DFT results

TiV₂O₆ [Cm] was studied in r²SCAN+U, where its dE_g/dP equals -9.1 meV/GPa, its calculated band gap volume deformation potential equals 1.26 eV, its calculated change in the smallest direct energy gap per unit volumetric strain equals 1.81 eV, its fractional change in magnetic moment per fractional change in volume equals 0.40 and its B equals 139 GPa.